| Compound | Case | Theory | Remark | Φ (with adsorbate) [eV] |
|---|---|---|---|---|
| 0.25 ML O(hcp)/Ru(0001)-(2×2) | intact adsorbed HF, adsorbed at a surface density of 0.99 × 10¹⁴ per cm² | r2SCAN on r2SCAN+rVV10 geometries | - | 5.16 |
| 0.5 ML O(3-fold hollow)/Mo(110)-(2×1) | reacted MoOCl4 (split into Cl3MoO (on Mo and O) and Cl (on Mo)), adsorbed at a surface density of 0.89 × 10¹⁴ per cm² | r2SCAN on r2SCAN+rVV10 geometries | other products may be lower | 5.75 |
| Ir(111)-(2×2)-O (θ = 1/4, fcc sites) | adsorbed atomic Cl, adsorbed at a surface density of 0.98 × 10¹⁴ per cm² | r2SCAN on r2SCAN+rVV10 geometries | - | 6.03 |